Calculated properties

Compound; Symmetry; System; Functional; Mean distance from P to 3 C neighbours (for the defect's P) [Å]; Mean distance from O to 3 Si neighbours (for the defect's O) [Å]; Net spin moment [μB]
4H-SiC; P63mc; O on C's site next to P on Si's site, 4H polytype, charge +2, Cs symmetry; DFT (r2SCAN); 1.788; 1.845; 1